rev-vdW-DF2+U gives a neutral missing B atom in B2 Cu1 O5 Ra1 (space group C2) (supercell of 27 atoms) a net spin magnetisation per cell of 4 μ_B and a maximum site-projected spin moment of 0.730 μ_B.
TASK predicts that Na substituting for Mg in MgO2 (space group Pa-3) (1 in 16) has a net spin magnetisation per cell of 0.997 μ_B and a maximum site-projected spin moment of 0.067 μ_B.
MS0 predicts that In substituting for W in a sheet of WMoSSe3 (1 in 6) (remark: doubtful) has a net spin magnetisation per cell of 3 μ_B.
TASK gives Ta substituting for Cu in ilmenite-type CuVO3 (space group R-3) (1 in 8) a net spin magnetisation per cell of 4 μ_B and a maximum site-projected spin moment of 1.163 μ_B.
r2SCAN predicts that a neutral missing Mn atom in Mn1 O2 S2 Sr2 Zn1 (space group Cm) (supercell of 32 atoms) has a net spin magnetisation per cell of 5 μ_B and a maximum site-projected spin moment of 3.563 μ_B.
HSE06+D3(BJ) gives a Sb-on-Se substitution (site 7 of 7) in Mo3 Se7 Te1 V1 (space group P3m1) (x_Sb = 3.57%) a net spin magnetisation per cell of 3.433 μ_B and a maximum site-projected spin moment of 1.383 μ_B.
PBEsol gives a neutral missing Mn atom in wurtz-stannite Cu₂MnSiS₄ (supercell of 32 atoms) a net spin magnetisation per cell of 13 μ_B and a maximum site-projected spin moment of 3.954 μ_B.
PBEsol predicts that a Ru-on-Zr substitution in monoclinic zirconium oxide (1/8 substitution) has a net spin magnetisation per cell of 2 μ_B and a maximum site-projected spin moment of 1.170 μ_B.
r2SCAN gives neutral interstitial As in As1 Ba1 O6 V1 (space group P312) (supercell of 27 atoms) a net spin magnetisation per cell of 3 μ_B and a maximum site-projected spin moment of 0.809 μ_B.
TASK gives V substituting for Mg in wolframite-type MgWO4 (space group P2/c) (1 in 4) a net spin magnetisation per cell of 2.998 μ_B and a maximum site-projected spin moment of 2.500 μ_B.
PBEsol gives a neutral Cu-on-W antisite in CaCuW2O8 (space group P-1) (36-atom cell) a net spin magnetisation per cell of 2 μ_B and a maximum site-projected spin moment of 0.553 μ_B.
PBEsol predicts that a Pt-on-Nb substitution in cubic pyrochlore calcium pyroniobate (1/8 substitution) has a net spin magnetisation per cell of 1 μ_B and a maximum site-projected spin moment of 0.156 μ_B.
WC predicts that a neutral missing Ba atom (6-fold site) in Ba4 Bi1 I5 (space group Immm) (supercell of 30 atoms) has a net spin magnetisation per cell of 2 μ_B and a maximum site-projected spin moment of 0.432 μ_B.
r2SCAN gives F substituting for O (next to 1 V) in FeVO4 (space group Imma) (1 in 16) a net spin magnetisation per cell of 1 μ_B and a maximum site-projected spin moment of 3.971 μ_B.
r2SCAN predicts that a neutral Cl vacancy (site 3 of 3) in KMnCl3 (space group P-1) (30-atom cell) has a net spin magnetisation per cell of 1 μ_B and a maximum site-projected spin moment of 4.386 μ_B.
BEEF-vdW gives Te substituting for P in K3InP2 (space group C2/c) (1 in 8) (remark: doubtful) a net spin magnetisation per cell of 0.067 μ_B and a maximum site-projected spin moment of 0.008 μ_B.
PBEsol predicts that Nb substituting for In in delafossite CuInO2 (space group R-3m) (25% Nb) (remark: doubtful: the moment doesn't fit the electron count, so bands are partly filled on this k-mesh) has a net spin magnetisation per cell of 1.264 μ_B and a maximum site-projected spin moment of 0.526 μ_B.
GAM gives a Ge-on-Ga substitution in Ba1 Ga3 Mn1 (space group P4/mmm) (1/18 substitution) (remark: doubtful) a net spin magnetisation per cell of 0.001 μ_B and a maximum site-projected spin moment of 2.656 μ_B.
PBEsol gives a Pb-on-Bi substitution in Bi1 F6 Mo1 (space group R-3) (1/4 substitution) a net spin magnetisation per cell of 11 μ_B and a maximum site-projected spin moment of 1.892 μ_B.
r²SCAN+rVV10 gives a neutral Cu vacancy in TlCuMnSe2 (space group I-4m2) (25-atom cell) (remark: not the ground state) a net spin magnetisation per cell of 24 μ_B and a maximum site-projected spin moment of 4.316 μ_B.
rVV10 gives Er substituting for Hf in 1T-HfS2 (space group P-3m1) (1 in 9) (remark: doubtful) a net spin magnetisation per cell of 2.888 μ_B and a maximum site-projected spin moment of 2.813 μ_B.
LDA predicts that a Cl-on-O substitution in Br4 Mo1 O1 (space group I4) (1/5 substitution) (remark: doubtful) has a net spin magnetisation per cell of 0.225 μ_B and a maximum site-projected spin moment of 0.036 μ_B.
HSE06 gives Ti substituting for Bi in Na2TaBiO6 (space group R3) (1 in 4) (remark: doubtful) a net spin magnetisation per cell of 0.500 μ_B and a maximum site-projected spin moment of 0.061 μ_B.
HSE06 gives a C-on-O substitution in Ni1 O2 Te1 (space group R-3m) (1/16 substitution) a net spin magnetisation per cell of 2.06 μ_B and a maximum site-projected spin moment of 1.729 μ_B.
PBEsol+SOC predicts that Mn substituting for Sn in SnSb2Te4 (space group R-3m) (1 in 4) has a net spin magnetisation per cell of 4.986 μ_B, a maximum site-projected spin moment of 4.150 μ_B and a magnitude of the largest atomic orbital magnetic moment of 0.034 μ_B.
r²SCAN+D3(BJ)-ATM predicts that a vanadium-on-Os substitution in Br4 F2 Os1 Rb2 (space group C2/m) (1/4 substitution) has a net spin magnetisation per cell of 7 μ_B and a maximum site-projected spin moment of 1.146 μ_B.
HSE06 gives a neutral missing Pd atom (site 3 of 5) in Cr1 Pd14 V1 (space group P4/mmm) (supercell of 32 atoms) (remark: doubtful) a net spin magnetisation per cell of 7.008 μ_B.
r2SCAN gives a Nb-on-Hf substitution in Hf1 K2 Pb1 Se4 (space group P2/m) (1/4 substitution) a net spin magnetisation per cell of 1 μ_B and a maximum site-projected spin moment of 0.800 μ_B.
r2SCAN gives Hg substituting for Au in FrAuSe (space group Cmcm) (12.5% Hg) a net spin magnetisation per cell of 1 μ_B and a maximum site-projected spin moment of 0.216 μ_B.
PBEsol predicts that a neutral missing K atom in K2 Li1 Sb1 (space group Cmcm) (supercell of 32 atoms) (remark: doubtful: the moment doesn't fit the electron count, so bands are partly filled on this k-mesh) has a net spin magnetisation per cell of 0.748 μ_B and a maximum site-projected spin moment of 0.099 μ_B.
r²SCAN+rVV10 predicts that a neutral missing O atom (next to 1 Fe and 3 Ti) in ferrous dititanate (FeTi₂O₅) (space group P-1) (supercell of 32 atoms) has a net spin magnetisation per cell of 0.000 μ_B and a maximum site-projected spin moment of 3.605 μ_B.
r2SCAN predicts that a Mn-on-Li substitution (3-fold site) in Li2 O6 Te1 Ti1 (space group R3) (1/8 substitution) (remark: doubtful: the moment doesn't fit the electron count, so bands are partly filled on this k-mesh) has a net spin magnetisation per cell of 4.89 μ_B and a maximum site-projected spin moment of 4.222 μ_B.